First-principles data

Calculations on Mg3Rh2Sb4 (space group P-3m1, No. 164) with r2SCAN+rVV10 yield an E_f of -0.51 eV atom⁻¹.
With r²SCAN, we obtain for AuGeN (space group Pca2_1, No. 29) an E_f of 0.05 eV atom⁻¹.